Simulation summary

Eliashberg theory (on r2SCAN's linear response, with PBEsol's spin-orbit correction) predicts that Mg2TaAlB8 (P6/mmm) has a Sommerfeld coefficient γ (r2SCAN, SOC-corrected where applicable) of 6.77 mJ/(mol K²), an anisotropic Eliashberg Tc with the r2SCAN functional (incl. SOC correction, if any) of 1.7 K, an electron-phonon mass enhancement parameter λ of 0.42, a T_c (iso. Eliashberg, r2SCAN, incl. any SOC correction) of 0.9 K, a defect-free London length λ_L calculated with r2SCAN, including the spin-orbit correction if any of 47 nm and an intrinsic coherence length ξ_0 (r²SCAN, SOC-corrected where applicable) of 747 nm.
Eliashberg theory (on r2SCAN's linear response, with PBEsol's spin-orbit correction) gives Mg6Ir (Cmcm) a Sommerfeld coefficient γ (r2SCAN, SOC-corrected where applicable) of 9.83 mJ/(mol K²), an anisotropic Eliashberg Tc with the r2SCAN functional (incl. SOC correction, if any) of 0.0 K, an electron-phonon mass enhancement parameter λ of 0.33, a superconducting transition temperature from isotropic Eliashberg theory of 0.0 K, an electron–phonon coupling constant times mean square phonon energy (r2SCAN, including any spin–orbit correction) of 136 meV² and a logarithmic average phonon frequency ω_log in r2SCAN, including any spin-orbit correction of 14.8 meV.
r2SCAN with the coupling to phonons predicts that In₃Sr₄ (R3̄) has a Sommerfeld coefficient γ (r2SCAN, SOC-corrected where applicable) of 16.08 mJ/(mol K²).
Eliashberg theory (on r2SCAN's linear response, with PBEsol's spin-orbit correction) predicts that Os₂ZrHf (Fm3̄m) has a Sommerfeld coefficient γ (r2SCAN, SOC-corrected where applicable) of 1.56 mJ/(mol K²), an anisotropic Eliashberg Tc with the r2SCAN functional (incl. SOC correction, if any) of 0.0 K, an electron-phonon mass enhancement parameter λ of 0.09, a superconducting transition temperature from isotropic Eliashberg theory of 0.0 K, an electron–phonon coupling constant times mean square phonon energy (r2SCAN, including any spin–orbit correction) of 39 meV² and a logarithmic average phonon frequency ω_log in r2SCAN, including any spin-orbit correction of 18.8 meV.
r2SCAN with the coupling to phonons predicts that ZnY₂O₂ (I4/mmm) has a Sommerfeld coefficient γ (r2SCAN, SOC-corrected where applicable) of 3.22 mJ/(mol K²).
r2SCAN with the coupling to phonons gives Cu₃PdLa₂ (Imm2) (spin-orbit: if heavy) a Sommerfeld coefficient γ (r2SCAN, SOC-corrected where applicable) of 17.89 mJ/(mol K²).
Eliashberg theory (on r2SCAN's linear response, with PBEsol's spin-orbit correction) predicts that Y₃SbSe₂ (Immm) has a Sommerfeld coefficient γ (r2SCAN, SOC-corrected where applicable) of 8.93 mJ/(mol K²), an anisotropic Eliashberg Tc with the r2SCAN functional (incl. SOC correction, if any) of 0.9 K, an electron-phonon mass enhancement parameter λ of 0.48, a T_c (iso. Eliashberg, r2SCAN, incl. any SOC correction) of 0.8 K, a defect-free London length λ_L calculated with r2SCAN, including the spin-orbit correction if any of 48 nm and an intrinsic coherence length ξ_0 (r²SCAN, SOC-corrected where applicable) of 912 nm.
r2SCAN with the coupling to phonons predicts that Al₅Si (P4/mmm) (spin-orbit: if heavy) has a Sommerfeld coefficient γ (r2SCAN, SOC-corrected where applicable) of 9.00 mJ/(mol K²).